We ran r2SCAN+rVV10 on perovskite BaTiO3:Ta,N (1 Ta_Ti + 1 N_O per 8 f.u.) (lowest arrangement found, stress-free, space group Cm) (remark: not checked against measurements) and found that its mean bond length of Ba is 2.839 Å, its shortest bond of Ba is 2.755 Å, its effective coordination number of Ba is 11.9, its largest displacement of Ba from its ideal site is 0.13 Å, its mean bond length of Ti is 1.953 Å and its shortest bond of Ti is 1.849 Å.